First-principles data

Pt (Fm-3m), C trapped at a vacancy, C next to 5 Pt, including the vacancy's formation, C taken from diamond
functional: r2SCAN meta-GGA
remark: not checked against measurements; run without spin, though r2SCAN would give the crystal moments
solution energy without ZPE correction: 2.05 eV

surface reaction SiHI* → SiI* + H* on the Si-terminated MnP-type RhSi(011) surface (axes b < a < c)
functional: rev-vdW-DF2
remark: this method missed its lab check
E_a from the adsorbed reactant: 0.30 eV

CH3CH(CH3)O/C54-TiSi2(111) (Si-terminated)
functional: rev-vdW-DF2
remark: this method missed its lab check
formation energy E_f with respect to gaseous CH4, H2O and H2: 0.98 eV

otherwise clean pseudomorphic Si0.5Ge0.5(001)-2×1 on Si (−2.0% in-plane strain), reaction H* + H* → H2(g) (recombinative desorption) at the two atoms of one dimer (Si-H and Ge-H), surface cell area 2.36 nm²
functional: RPBE//r²SCAN+rVV10
remark: not checked against measurements; one random arrangement of the alloy; other bonds change too; the reference surface relaxed to a lower form; the surface rearranged as it relaxed
ΔE_rxn (separated products): 1.16 eV
surface reaction energy excluding product desorption: 1.19 eV
energy needed to release the adsorbed product into the gas phase: -0.03 eV

two-atom system of uncharged Nb and Ir in free space, lowest-energy state found, classical scattering from the repulsive branch, as a function of c.m. collision energy
functional: scalar-relativistic LDA
remark: not checked against measurements
transport cross-section σ_tr at E = 100 eV: 4.72 Å²
transport cross-section σ_tr at E = 300 eV: 3.25 Å²
transport cross-section σ_tr at E = 1000 eV: 1.95 Å²
transport cross-section σ_tr at E = 3000 eV: 1.09 Å²

amorphous Si3N4 surface with 4.3 NH2 nm⁻² and 4.3 NH nm⁻², Mo(CO)6 adsorbed on a full inhibitor layer of hexafluoroacetylacetone (enol) (bound by Hhfac + NH2* → C5HO2F6* + NH3; 1.7 per nm²), 1.16 nm² surface unit cell
functional: HSE06-D3(BJ)//r²SCAN+rVV10
remark: not checked against measurements; one patch of a glass that a learned potential made; the slab has a lower form
molecular E_ads, negative for exothermic adsorption: -0.41 eV

cubic diamond (C), Ce_{C} center, defect charge +2, concentration 1e20 cm⁻³, carrier-phonon scattering not included
functional: HSE06 (partly with r²SCAN force constants) + T-matrix and Boltzmann transport
remark: the same calculation in r2SCAN missed its lab check on dopants that give free carriers; from a small supercell, whose images affect the defect strongly
phonon thermal conductivity degradation (T = 300 K): 85 %
Δ(1/κ) at 300 K: 2.1 m K/kW

Cu single atom + V_Te(top) in free-standing 1H-MoTe2 monolayer, adsorption geometry, approach from the underside
functional: r²SCAN+rVV10
remark: this method missed its lab check
z (mid-plane of the sheet = 0): -2.82 Å